Relaxed structures from a DFT study of these cases:
- WF6 adsorbed on a full inhibitor layer of (dimethylamino)trimethylsilane (bound by SiMe3(NMe2) → SiC5H14N* + ½ H2; 2.0 per nm²) on bare W(110)
- the reaction WF6 → WF5* + F* at a full inhibitor layer of (dimethylamino)trimethylsilane (bound by SiMe3(NMe2) → SiC5H14N* + ½ H2; 2.0 per nm²) on bare W(110)
- the reaction WF6 → WF6* (between the inhibitors) at a full inhibitor layer of (dimethylamino)trimethylsilane (bound by SiMe3(NMe2) → SiC5H14N* + ½ H2; 2.0 per nm²) on bare W(110)
- the reaction [C5H14NSi]* + WF6 → F* + [C5H14NSi]WF5* at a full inhibitor layer of (dimethylamino)trimethylsilane (bound by SiMe3(NMe2) → SiC5H14N* + ½ H2; 2.0 per nm²) on bare W(110)
- WF6 adsorbed on a full inhibitor layer of (dimethylamino)trimethylsilane (bound by SiMe3(NMe2) → SiC5H14N* + ½ H2; 2.0 per nm²), less one molecule per cell, on bare W(110)
- the reaction WF6 → WF5* + F* at a full inhibitor layer of (dimethylamino)trimethylsilane (bound by SiMe3(NMe2) → SiC5H14N* + ½ H2; 2.0 per nm²), less one molecule per cell, on bare W(110)

They can include metastable forms and reference structures, such as a clean host or a free molecule. Learned potentials proposed many of the starting structures, and made any amorphous part.

A slab (C15F6H42N3Si3W85), relaxed in r2SCAN+rVV10 with the first 42 atoms held:
154
Lattice="12.9382 0 0 -5.9863 11.47 0 0 0 27.5" pbc="T T F"
W 3.862 0.273 6
W 11.586 0.819 6
W 6.373 1.365 6
W 1.159 1.912 6
W 8.883 2.458 6
W 3.669 3.004 6
W -1.545 3.55 6
W 6.179 4.096 6
W 0.965 4.643 6
W 8.69 5.189 6
W 3.476 5.735 6
W -1.738 6.281 6
W 5.986 6.827 6
W 0.772 7.374 6
W 8.497 7.92 6
W 3.283 8.466 6
W -1.931 9.012 6
W 5.793 9.558 6
W 0.579 10.104 6
W -4.635 10.651 6
W 3.09 11.197 6
W 0 0 8.235
W 7.724 0.546 8.235
W 2.51 1.092 8.235
W 10.235 1.639 8.235
W 5.021 2.185 8.235
W -0.193 2.731 8.235
W 7.531 3.277 8.235
W 2.317 3.823 8.235
W 10.042 4.37 8.235
W 4.828 4.916 8.235
W -0.386 5.462 8.235
W 7.338 6.008 8.235
W 2.124 6.554 8.235
W -3.09 7.101 8.235
W 4.635 7.647 8.235
W -0.579 8.193 8.235
W 7.145 8.739 8.235
W 1.931 9.285 8.235
W -3.283 9.832 8.235
W 4.441 10.378 8.235
W -0.772 10.924 8.235
W 5.807 9.547 10.444
W 3.867 0.269 10.473
W 11.584 0.821 10.468
W 6.367 1.378 10.466
W 1.167 1.917 10.476
W 8.882 2.458 10.489
W 3.671 2.985 10.468
W -1.54 3.552 10.465
W 6.184 4.114 10.473
W 0.956 4.642 10.473
W 8.686 5.183 10.489
W 3.473 5.727 10.462
W -1.744 6.267 10.483
W 5.983 6.83 10.468
W 0.774 7.386 10.482
W 8.49 7.905 10.479
W 3.283 8.471 10.474
W -1.933 9.013 10.469
W 0.582 10.111 10.485
W -4.622 10.669 10.478
W 3.07 11.185 10.474
W 0.022 0.029 12.608
W 10.266 1.646 12.615
W 5.056 2.177 12.604
W 2.299 3.867 12.62
W 4.789 4.923 12.61
W 2.13 6.585 12.617
W -3.105 7.081 12.634
W 4.6 7.671 12.598
W -0.587 8.18 12.62
W 7.137 8.77 12.605
W -3.274 9.824 12.613
W 4.435 10.356 12.614
W -0.75 10.919 12.615
W 7.761 0.513 12.674
W -0.192 2.707 12.665
W 7.551 3.259 12.665
W 9.99 4.373 12.722
W -0.397 5.456 12.651
W 7.3 6.058 12.736
W 2.506 1.094 12.768
W 1.884 9.239 12.808
C 9.403 0.254 14.309
C 0.73 3.659 14.471
H 4.242 10.901 14.492
C 8.928 3.798 14.64
H 1.796 4.095 14.578
H 7.889 3.325 14.716
H 9.946 1.114 14.782
H 0.185 4.478 14.987
H -2.787 7.305 15.042
N 2.485 1.338 15.13
H 4.57 1.693 15.114
H 5.082 5.787 15.131
N 7.177 6.096 15.11
H 9.52 3.051 15.186
N 1.867 9.314 15.155
H 12.374 0.225 15.251
H 6.139 7.929 15.303
H 7.906 8.088 15.256
H -0.22 9.731 15.31
H 3.597 3.145 15.368
H 6.041 4.314 15.389
H 2.435 7.289 15.37
H 0.216 8.015 15.414
H 3.786 8.439 15.429
H -4.258 10.844 15.431
H -2.497 10.987 15.508
H 6.077 0.516 15.56
C 3.674 2.087 15.613
C 5.982 5.378 15.62
C 7.082 7.48 15.636
Si 0.971 2.22 15.676
Si 8.696 5.297 15.723
C 2.755 8.269 15.742
C 0.51 9.028 15.707
Si 2.365 10.991 15.694
C 2.548 0.001 15.782
C -2.894 6.575 15.862
C -0.384 0.984 16.019
H -1.925 6.078 15.954
H 11.622 1.541 16.152
C 6.898 0.524 16.272
H 7.219 1.565 16.387
H 3.801 1.964 16.695
H 5.875 5.515 16.702
H 7.103 7.486 16.735
H -3.049 7.16 16.774
H 2.684 8.264 16.833
H 0.52 9.079 16.8
H 2.504 0.098 16.875
H -0.17 0.477 16.966
H 4.427 10.318 16.969
F 0.611 6.156 17.078
H 6.55 0.165 17.245
C 3.481 10.817 17.188
H 2.016 3.804 17.33
C 1.32 2.965 17.355
C 8.401 4.72 17.484
H 9.7 0.348 17.562
H 7.685 3.899 17.556
H 0.377 3.347 17.757
H 9.355 4.37 17.89
H 2.987 10.274 17.998
H 1.693 2.229 18.073
H 8.063 5.525 18.142
F -1.125 7.833 18.189
F -1.223 5.227 18.688
W 0.087 6.561 18.843
F 1.395 7.907 18.897
F 1.323 5.329 19.488
F -0.455 6.944 20.575

A slab (C15F6H42N3Si3W85, net moment 0.7 μB), relaxed in r2SCAN+rVV10 with the first 42 atoms held:
154
Lattice="12.9382 0 0 -5.9863 11.47 0 0 0 27.5" pbc="T T F"
W 3.862 0.273 6
W 11.586 0.819 6
W 6.373 1.365 6
W 1.159 1.912 6
W 8.883 2.458 6
W 3.669 3.004 6
W -1.545 3.55 6
W 6.179 4.096 6
W 0.965 4.643 6
W 8.69 5.189 6
W 3.476 5.735 6
W -1.738 6.281 6
W 5.986 6.827 6
W 0.772 7.374 6
W 8.497 7.92 6
W 3.283 8.466 6
W -1.931 9.012 6
W 5.793 9.558 6
W 0.579 10.104 6
W -4.635 10.651 6
W 3.09 11.197 6
W 0 0 8.235
W 7.724 0.546 8.235
W 2.51 1.092 8.235
W 10.235 1.639 8.235
W 5.021 2.185 8.235
W -0.193 2.731 8.235
W 7.531 3.277 8.235
W 2.317 3.823 8.235
W 10.042 4.37 8.235
W 4.828 4.916 8.235
W -0.386 5.462 8.235
W 7.338 6.008 8.235
W 2.124 6.554 8.235
W -3.09 7.101 8.235
W 4.635 7.647 8.235
W -0.579 8.193 8.235
W 7.145 8.739 8.235
W 1.931 9.285 8.235
W -3.283 9.832 8.235
W 4.441 10.378 8.235
W -0.772 10.924 8.235
W 5.807 9.547 10.443
W 3.866 0.269 10.475
W 11.584 0.82 10.467
W 6.367 1.379 10.466
W 1.168 1.918 10.475
W 8.883 2.459 10.488
W 3.67 2.984 10.469
W -1.538 3.553 10.466
W 6.184 4.114 10.473
W 0.955 4.643 10.473
W 8.687 5.183 10.488
W 3.472 5.728 10.463
W -1.744 6.269 10.483
W 5.983 6.83 10.467
W 0.774 7.387 10.483
W 8.489 7.905 10.479
W 3.284 8.471 10.472
W -1.934 9.013 10.469
W 0.581 10.112 10.484
W -4.622 10.669 10.48
W 3.07 11.185 10.472
W 0.023 0.029 12.606
W 10.264 1.645 12.615
W 5.056 2.178 12.602
W 2.302 3.866 12.617
W 4.789 4.924 12.61
W 2.133 6.591 12.618
W -3.105 7.081 12.636
W 4.6 7.672 12.598
W -0.586 8.181 12.62
W 7.134 8.769 12.608
W -3.277 9.828 12.613
W 4.437 10.356 12.615
W -0.753 10.922 12.615
W 7.763 0.513 12.673
W -0.194 2.709 12.662
W 7.553 3.258 12.664
W 9.991 4.371 12.722
W -0.394 5.452 12.654
W 7.297 6.056 12.735
W 2.501 1.097 12.78
W 1.885 9.247 12.805
C 9.41 0.252 14.308
C 0.716 3.7 14.448
H 4.249 10.896 14.489
C 8.932 3.799 14.639
H 1.785 4.134 14.557
H 7.889 3.336 14.716
H 9.955 1.109 14.784
H 0.172 4.525 14.96
H -2.8 7.33 14.983
N 2.462 1.368 15.136
H 4.554 1.673 15.146
H 5.084 5.756 15.13
N 7.175 6.092 15.1
N 1.853 9.321 15.138
H 9.516 3.051 15.191
H 7.879 8.094 15.236
H 12.328 0.309 15.293
H 6.114 7.91 15.305
H -0.224 9.788 15.289
H 3.612 3.154 15.351
H 6.063 4.296 15.395
H 2.375 7.282 15.35
H 0.168 8.058 15.374
H 3.751 8.402 15.416
H -4.314 10.887 15.456
H -2.551 11.004 15.535
H 6.115 0.567 15.574
C 3.662 2.1 15.622
C 5.991 5.361 15.618
C 7.067 7.475 15.626
Si 0.96 2.28 15.68
Si 8.707 5.31 15.71
C 2.716 8.253 15.726
C 0.486 9.061 15.68
Si 2.379 10.984 15.698
C 2.5 0.035 15.802
C -2.897 6.604 15.81
H -1.92 6.124 15.91
C -0.417 1.076 16.049
H 11.602 1.657 16.172
C 6.935 0.542 16.288
H 7.285 1.571 16.42
H 3.768 2 16.708
H 5.886 5.503 16.7
H -3.055 7.204 16.712
H 7.102 7.484 16.724
H 2.638 8.244 16.816
H 0.492 9.095 16.773
H 2.458 0.143 16.894
H 4.441 10.268 16.944
H -0.213 0.585 17.006
F 0.528 6.221 16.993
C 3.503 10.777 17.178
H 6.574 0.178 17.253
C 1.329 3.058 17.336
H 2.034 3.889 17.29
C 8.435 4.754 17.478
H 9.739 0.3 17.563
H 7.732 3.924 17.568
H 0.393 3.463 17.733
H 9.398 4.429 17.883
H 3.006 10.229 17.983
H 1.697 2.335 18.069
H 8.09 5.565 18.126
F -1.231 7.899 18.118
F -1.264 5.288 18.632
W 0.029 6.664 18.766
F 1.349 8.026 18.811
F 1.323 5.465 19.363
F -0.522 7.113 20.48

A slab (C15F6H42N3Si3W85), relaxed in r2SCAN+rVV10 with the first 42 atoms held:
154
Lattice="12.9382 0 0 -5.9863 11.47 0 0 0 27.5" pbc="T T F"
W 3.862 0.273 6
W 11.586 0.819 6
W 6.373 1.365 6
W 1.159 1.912 6
W 8.883 2.458 6
W 3.669 3.004 6
W -1.545 3.55 6
W 6.179 4.096 6
W 0.965 4.643 6
W 8.69 5.189 6
W 3.476 5.735 6
W -1.738 6.281 6
W 5.986 6.827 6
W 0.772 7.374 6
W 8.497 7.92 6
W 3.283 8.466 6
W -1.931 9.012 6
W 5.793 9.558 6
W 0.579 10.104 6
W -4.635 10.651 6
W 3.09 11.197 6
W 0 0 8.235
W 7.724 0.546 8.235
W 2.51 1.092 8.235
W 10.235 1.639 8.235
W 5.021 2.185 8.235
W -0.193 2.731 8.235
W 7.531 3.277 8.235
W 2.317 3.823 8.235
W 10.042 4.37 8.235
W 4.828 4.916 8.235
W -0.386 5.462 8.235
W 7.338 6.008 8.235
W 2.124 6.554 8.235
W -3.09 7.101 8.235
W 4.635 7.647 8.235
W -0.579 8.193 8.235
W 7.145 8.739 8.235
W 1.931 9.285 8.235
W -3.283 9.832 8.235
W 4.441 10.378 8.235
W -0.772 10.924 8.235
W 3.862 0.267 10.466
W 11.583 0.824 10.466
W 6.365 1.364 10.459
W 1.166 1.919 10.472
W 8.88 2.461 10.487
W 3.68 2.998 10.471
W -1.534 3.551 10.465
W 6.189 4.105 10.463
W 0.975 4.656 10.478
W 8.709 5.201 10.483
W 3.48 5.75 10.479
W -1.737 6.273 10.489
W 5.967 6.822 10.464
W 0.776 7.372 10.475
W 8.492 7.919 10.471
W 3.278 8.457 10.484
W -1.942 8.996 10.48
W 5.788 9.54 10.462
W 0.579 10.115 10.472
W -4.627 10.672 10.477
W 3.079 11.197 10.477
W -0.004 0.036 12.6
W 10.25 1.7 12.649
W 5.049 2.149 12.579
W 7.532 3.252 12.63
W 2.316 3.851 12.589
W -0.393 5.467 12.625
W 7.388 6.049 12.58
W -0.582 8.167 12.594
W 7.165 8.756 12.587
W 1.886 9.273 12.643
W -3.295 9.839 12.604
W 4.396 10.41 12.615
W -0.762 10.912 12.629
W 7.756 0.555 12.695
W -0.195 2.723 12.655
W 9.998 4.381 12.687
W 4.856 4.903 12.723
W 2.499 1.091 12.762
W 2.154 6.602 12.776
W -3.065 7.149 12.805
W 4.617 7.626 12.771
C 9.369 0.371 14.347
C 8.29 4.672 14.336
C 0.801 3.673 14.438
H 7.496 5.511 14.503
H 1.004 9.021 14.544
H 10.035 1.264 14.643
H 1.898 3.99 14.561
H 4.105 10.955 14.552
F 5.084 4.556 14.746
H 7.72 3.811 14.778
F 1.978 6.502 14.826
F 5 8.145 14.759
H 0.336 4.549 14.931
H -0.671 10.813 15.034
H 12.345 0.238 15.133
N 2.443 1.306 15.116
H 4.543 1.569 15.096
W 4.076 6.311 15.185
N -3.174 7.036 15.181
H -1.623 3.793 15.348
H -4.082 8.933 15.252
H 3.625 3.061 15.366
H -1.062 6.888 15.399
H -2.704 10.867 15.423
H 7.715 7.602 15.46
H -1.718 8.527 15.457
H 2.568 9.056 15.518
H -4.465 10.907 15.481
C 3.663 2.004 15.591
C 1.498 9.229 15.564
Si 0.955 2.227 15.651
Si 9.382 5.333 15.725
C 8.716 7.956 15.712
C -1.89 7.494 15.768
C -3.565 11.443 15.765
C -0.418 0.992 15.91
Si 8.446 0.233 16.024
H 11.589 1.547 16.029
H 6.918 2.213 15.987
N 1.183 10.539 16.008
C -0.208 10.823 16.06
C -2.055 4.328 16.19
F 3.219 4.94 16.209
F 5.694 6.31 16.179
H 1.066 8.437 16.185
H 5.586 0.332 16.49
F 3.451 7.494 16.524
C 7.754 1.858 16.593
H 8.542 2.611 16.554
H -0.744 10.067 16.646
H 3.777 1.888 16.676
H -1.286 4.945 16.662
H -0.227 0.464 16.85
H -4.143 8.049 16.801
H 2.466 0.07 16.859
H 10.561 3.597 16.939
H -1.921 7.453 16.866
H 4.229 10.178 16.913
C 8.44 5.47 17.335
H 7.489 5.99 17.261
C 3.694 11.061 17.273
C 1.245 2.881 17.381
H 1.972 3.689 17.425
H 10.42 0.344 17.545
H 7.427 1.782 17.634
H 8.238 4.466 17.714
H 0.291 3.257 17.763
H 1.558 2.079 18.056
H 9.065 5.97 18.082
H 3.155 10.771 18.178

A slab (C15F6H42N3Si3W85), relaxed in r2SCAN+rVV10 with the first 42 atoms held:
154
Lattice="12.9382 0 0 -5.9863 11.47 0 0 0 27.5" pbc="T T F"
W 3.862 0.273 6
W 11.586 0.819 6
W 6.373 1.365 6
W 1.159 1.912 6
W 8.883 2.458 6
W 3.669 3.004 6
W -1.545 3.55 6
W 6.179 4.096 6
W 0.965 4.643 6
W 8.69 5.189 6
W 3.476 5.735 6
W -1.738 6.281 6
W 5.986 6.827 6
W 0.772 7.374 6
W 8.497 7.92 6
W 3.283 8.466 6
W -1.931 9.012 6
W 5.793 9.558 6
W 0.579 10.104 6
W -4.635 10.651 6
W 3.09 11.197 6
W 0 0 8.235
W 7.724 0.546 8.235
W 2.51 1.092 8.235
W 10.235 1.639 8.235
W 5.021 2.185 8.235
W -0.193 2.731 8.235
W 7.531 3.277 8.235
W 2.317 3.823 8.235
W 10.042 4.37 8.235
W 4.828 4.916 8.235
W -0.386 5.462 8.235
W 7.338 6.008 8.235
W 2.124 6.554 8.235
W -3.09 7.101 8.235
W 4.635 7.647 8.235
W -0.579 8.193 8.235
W 7.145 8.739 8.235
W 1.931 9.285 8.235
W -3.283 9.832 8.235
W 4.441 10.378 8.235
W -0.772 10.924 8.235
W 3.265 8.48 10.436
W 3.865 0.269 10.461
W 11.587 0.826 10.479
W 6.369 1.37 10.459
W 1.163 1.906 10.476
W 8.88 2.468 10.494
W 3.684 2.992 10.464
W -1.534 3.547 10.468
W 6.188 4.109 10.479
W 0.965 4.643 10.478
W 8.702 5.205 10.487
W 3.486 5.746 10.479
W -1.74 6.264 10.489
W 5.984 6.827 10.452
W 0.775 7.364 10.472
W 8.488 7.915 10.47
W -1.942 8.994 10.482
W 5.795 9.545 10.479
W 0.582 10.126 10.463
W -4.635 10.66 10.488
W 3.086 11.21 10.477
W 0.039 0.044 12.647
W 5.055 2.165 12.592
W 2.324 3.825 12.577
W 7.385 6.079 12.6
W -0.582 8.227 12.568
W 1.899 9.274 12.627
W -3.249 9.827 12.575
W 4.35 10.411 12.61
W -0.726 10.929 12.64
W 7.755 0.569 12.701
W 10.257 1.694 12.671
W -0.177 2.687 12.682
W 7.532 3.256 12.65
W 10.024 4.403 12.683
W 4.813 4.886 12.708
W -0.41 5.443 12.651
W 2.13 6.605 12.671
W 4.587 7.656 12.69
W 7.102 8.738 12.68
W 2.526 1.058 12.76
W -3.054 7.142 12.775
C 8.342 4.672 14.347
F 0.75 6.341 14.266
F 7.015 10.084 14.32
C 9.358 0.359 14.388
C 0.861 3.592 14.478
H 1.911 4.083 14.52
H 7.568 5.505 14.511
H 4.029 10.9 14.588
H 10.065 1.217 14.688
H 1.336 8.891 14.696
H 7.778 3.806 14.789
F 4.889 4.838 14.897
H 4.687 1.563 14.999
H 0.331 4.406 14.984
W 4.678 6.826 15.029
H -0.546 10.655 15.009
N 2.588 1.317 15.131
N -2.998 7.007 15.18
H 3.786 3.071 15.265
H -1.282 8.225 15.271
H -3.476 9.03 15.33
H -1.588 3.772 15.391
H -0.943 6.497 15.423
H -2.555 10.884 15.415
H 12.418 0.375 15.529
C 3.832 2.019 15.525
H 8.055 7.971 15.453
H -4.319 10.935 15.564
Si 1.159 2.265 15.746
Si 9.427 5.344 15.736
F 2.958 6.452 15.691
F 6.436 6.709 15.71
C -1.638 7.28 15.698
C -3.845 8.09 15.738
C 1.612 9.137 15.777
C -3.397 11.463 15.791
H 6.792 2.154 15.85
H 2.674 8.968 15.911
F 4.631 8.458 15.979
Si 8.415 0.253 16.06
N 1.237 10.464 16.134
C -0.164 10.703 16.066
C -0.226 1.133 16.25
C -2.105 4.226 16.233
H 1.053 8.377 16.337
H 11.845 1.767 16.438
H 5.563 0.211 16.462
C 7.58 1.845 16.538
H 4.011 1.926 16.604
H 8.325 2.64 16.577
H -0.72 9.938 16.623
H 10.382 3.422 16.825
H -1.656 7.381 16.793
H -3.768 8.126 16.832
H 2.69 0.099 16.882
H -1.391 4.734 16.884
H 4.355 10.493 17.082
H 0.027 0.636 17.191
H 2.385 3.935 17.175
C 1.67 3.126 17.338
C 8.527 5.547 17.369
H 7.724 6.276 17.377
C 3.696 11.313 17.371
H 7.16 1.747 17.544
H 10.309 0.708 17.598
H 8.105 4.583 17.668
H 0.772 3.566 17.781
H 2.085 2.438 18.079
H 9.262 5.82 18.132
H 3.175 11.025 18.288

A slab (C15F6H42N3Si3W85), relaxed in r2SCAN+rVV10 with the first 42 atoms held:
154
Lattice="12.9382 0 0 -5.9863 11.47 0 0 0 27.5" pbc="T T F"
W 3.862 0.273 6
W 11.586 0.819 6
W 6.373 1.365 6
W 1.159 1.912 6
W 8.883 2.458 6
W 3.669 3.004 6
W -1.545 3.55 6
W 6.179 4.096 6
W 0.965 4.643 6
W 8.69 5.189 6
W 3.476 5.735 6
W -1.738 6.281 6
W 5.986 6.827 6
W 0.772 7.374 6
W 8.497 7.92 6
W 3.283 8.466 6
W -1.931 9.012 6
W 5.793 9.558 6
W 0.579 10.104 6
W -4.635 10.651 6
W 3.09 11.197 6
W 0 0 8.235
W 7.724 0.546 8.235
W 2.51 1.092 8.235
W 10.235 1.639 8.235
W 5.021 2.185 8.235
W -0.193 2.731 8.235
W 7.531 3.277 8.235
W 2.317 3.823 8.235
W 10.042 4.37 8.235
W 4.828 4.916 8.235
W -0.386 5.462 8.235
W 7.338 6.008 8.235
W 2.124 6.554 8.235
W -3.09 7.101 8.235
W 4.635 7.647 8.235
W -0.579 8.193 8.235
W 7.145 8.739 8.235
W 1.931 9.285 8.235
W -3.283 9.832 8.235
W 4.441 10.378 8.235
W -0.772 10.924 8.235
W 3.674 2.995 10.45
W 5.804 9.547 10.434
W 3.86 0.253 10.487
W 11.582 0.818 10.469
W 6.358 1.355 10.467
W 1.162 1.929 10.468
W 8.883 2.46 10.481
W -1.534 3.556 10.473
W 6.189 4.115 10.469
W 0.957 4.651 10.47
W 8.691 5.183 10.484
W 3.473 5.73 10.462
W -1.745 6.273 10.473
W 5.989 6.827 10.459
W 0.773 7.391 10.484
W 8.502 7.916 10.485
W 3.287 8.474 10.47
W -1.926 9.034 10.497
W 0.586 10.11 10.48
W -4.627 10.657 10.477
W 3.065 11.185 10.474
W 12.916 0.014 12.595
W 10.264 1.651 12.617
W 5.068 2.216 12.575
W 4.807 4.957 12.608
W 2.154 6.599 12.612
W -3.081 7.061 12.631
W 4.605 7.674 12.596
W -0.561 8.176 12.602
W 7.118 8.768 12.591
W 4.429 10.361 12.605
W 7.757 0.507 12.659
W 2.497 1.108 12.65
W -0.205 2.717 12.674
W 7.551 3.257 12.653
W 2.302 3.89 12.657
W 9.999 4.37 12.72
W -0.369 5.432 12.662
W 7.309 6.057 12.724
W -3.318 9.803 12.731
W 1.899 9.24 12.815
W -0.757 10.932 12.792
H 3.37 2.553 13.584
C 9.401 0.249 14.29
H 1.404 0.761 14.304
C 0.634 3.859 14.44
H 4.247 10.902 14.477
C 8.923 3.808 14.628
H 1.743 4.2 14.562
H 3.313 0.737 14.714
H 9.952 1.127 14.73
H 7.861 3.389 14.704
H 0.135 4.841 14.731
F -0.988 11.044 14.714
H -2.743 7.365 14.916
F -3.432 9.872 14.942
C 2.279 0.839 15.089
H 5.104 5.785 15.143
N 7.191 6.115 15.076
H 9.471 3.041 15.185
H 6.144 7.946 15.21
H 7.914 8.115 15.205
N 1.981 9.316 15.213
H 6.076 4.324 15.407
H 2.769 7.362 15.355
H 3.998 8.635 15.364
H 6.441 1.12 15.514
H 0.5 7.845 15.521
H -0.122 9.513 15.549
C 6.016 5.391 15.62
C 7.083 7.511 15.569
H 11.793 1.149 15.745
Si 8.731 5.35 15.661
C -2.857 6.635 15.74
C 3.005 8.365 15.728
Si 2.399 11.031 15.725
H -1.887 6.139 15.834
C 0.702 8.871 15.842
F 7.143 10.727 15.871
H 3.453 3.385 16.035
N 2.044 1.791 16.123
Si 0.584 2.897 16.075
C 7.003 0.655 16.32
H 11.141 2.653 16.426
H 4.126 1.8 16.471
C -0.957 1.952 16.454
C 3.277 2.467 16.606
H -3.026 7.262 16.623
W -4.054 11.01 16.58
H 5.932 5.549 16.702
H 7.09 7.549 16.665
H 3.006 8.347 16.823
H 7.494 1.438 16.909
H 0.796 8.88 16.937
H 6.302 0.129 16.971
H 4.513 10.418 16.972
F -4.077 9.226 17.236
C 3.558 10.899 17.195
H 1.691 4.791 17.293
F -2.324 11.156 17.293
H 9.764 0.442 17.541
H 12.05 1.525 17.457
C 0.843 4.124 17.457
H -0.054 4.748 17.526
C 8.493 4.826 17.45
H 7.762 4.022 17.564
H 3.179 2.703 17.664
H 9.448 4.455 17.837
H 3.092 10.371 18.031
H 8.195 5.659 18.092
F 1.139 0.167 18.166
H 0.969 3.628 18.422

A slab (C15F6H42N3Si3W85, net moment 0.7 μB), relaxed in r2SCAN+rVV10 with the first 42 atoms held:
154
Lattice="12.9382 0 0 -5.9863 11.47 0 0 0 27.5" pbc="T T F"
W 3.862 0.273 6
W 11.586 0.819 6
W 6.373 1.365 6
W 1.159 1.912 6
W 8.883 2.458 6
W 3.669 3.004 6
W -1.545 3.55 6
W 6.179 4.096 6
W 0.965 4.643 6
W 8.69 5.189 6
W 3.476 5.735 6
W -1.738 6.281 6
W 5.986 6.827 6
W 0.772 7.374 6
W 8.497 7.92 6
W 3.283 8.466 6
W -1.931 9.012 6
W 5.793 9.558 6
W 0.579 10.104 6
W -4.635 10.651 6
W 3.09 11.197 6
W 0 0 8.235
W 7.724 0.546 8.235
W 2.51 1.092 8.235
W 10.235 1.639 8.235
W 5.021 2.185 8.235
W -0.193 2.731 8.235
W 7.531 3.277 8.235
W 2.317 3.823 8.235
W 10.042 4.37 8.235
W 4.828 4.916 8.235
W -0.386 5.462 8.235
W 7.338 6.008 8.235
W 2.124 6.554 8.235
W -3.09 7.101 8.235
W 4.635 7.647 8.235
W -0.579 8.193 8.235
W 7.145 8.739 8.235
W 1.931 9.285 8.235
W -3.283 9.832 8.235
W 4.441 10.378 8.235
W -0.772 10.924 8.235
W 3.676 2.996 10.449
W 5.805 9.548 10.437
W 3.86 0.252 10.486
W 11.583 0.818 10.472
W 6.358 1.355 10.466
W 1.162 1.926 10.469
W 8.884 2.46 10.483
W -1.534 3.556 10.472
W 6.189 4.115 10.468
W 0.956 4.65 10.47
W 8.692 5.185 10.484
W 3.473 5.731 10.464
W -1.745 6.273 10.474
W 5.989 6.828 10.459
W 0.774 7.39 10.485
W 8.503 7.919 10.486
W 3.286 8.473 10.471
W -1.927 9.032 10.498
W 0.587 10.109 10.479
W -4.627 10.656 10.479
W 3.065 11.184 10.475
W 12.92 0.017 12.607
W 2.487 1.114 12.64
W 10.261 1.651 12.622
W 5.068 2.217 12.573
W 4.804 4.959 12.609
W 2.153 6.6 12.616
W -3.082 7.062 12.639
W 4.603 7.675 12.599
W -0.557 8.176 12.602
W 7.119 8.766 12.588
W 4.424 10.362 12.602
W 7.757 0.508 12.658
W -0.206 2.714 12.674
W 7.553 3.257 12.652
W 2.301 3.889 12.657
W 10.002 4.368 12.717
W -0.366 5.431 12.66
W 7.304 6.053 12.717
W -3.317 9.813 12.746
W 1.897 9.239 12.817
W -0.757 10.929 12.788
H 3.368 2.549 13.577
C 9.399 0.249 14.293
H 1.503 0.766 14.342
C 0.626 3.852 14.432
H 4.239 10.896 14.478
C 8.924 3.819 14.627
H 1.737 4.189 14.559
H 9.955 1.122 14.736
H 7.858 3.413 14.704
H 0.124 4.834 14.723
F -0.979 11.051 14.707
H 3.391 0.783 14.849
H -2.726 7.404 14.828
F -3.439 9.873 14.917
C 2.34 0.874 15.129
H 5.095 5.736 15.129
N 7.175 6.109 15.057
H 9.463 3.054 15.197
H 6.084 7.914 15.189
H 7.851 8.127 15.163
N 1.978 9.323 15.216
H 6.098 4.298 15.413
H 2.78 7.375 15.356
H 3.997 8.658 15.38
H 6.444 1.142 15.505
C 7.038 7.505 15.539
H 0.51 7.841 15.535
H -0.13 9.504 15.538
C 6.017 5.367 15.61
Si 8.736 5.382 15.631
C -2.88 6.698 15.672
C 3.005 8.378 15.734
F 7.126 10.77 15.678
Si 2.391 11.039 15.728
H 11.788 1.138 15.795
H -1.907 6.225 15.831
C 0.699 8.874 15.843
Si 0.571 2.902 16.08
N 2.026 1.801 16.17
H 3.481 3.357 16.154
C 6.989 0.661 16.315
H 11.118 2.675 16.386
C -0.981 1.978 16.465
H -3.097 7.367 16.513
H 7.062 7.555 16.633
W -4.123 11.002 16.584
H 4.068 1.766 16.692
C 3.232 2.461 16.733
H 5.93 5.538 16.69
H 2.998 8.356 16.83
H 6.272 0.126 16.941
H 7.47 1.432 16.927
H 0.785 8.898 16.939
H 4.501 10.436 16.99
F -4.232 9.194 17.208
C 3.543 10.915 17.204
H 1.663 4.829 17.262
F -2.381 11.08 17.315
C 0.808 4.171 17.43
C 8.539 4.897 17.437
H 9.743 0.46 17.547
H 12.007 1.601 17.489
H -0.087 4.8 17.461
H 7.82 4.088 17.584
H 3.056 2.732 17.772
H 9.505 4.544 17.813
H 3.073 10.389 18.04
F 1.009 0.117 18.145
H 8.246 5.743 18.064
H 0.913 3.708 18.414
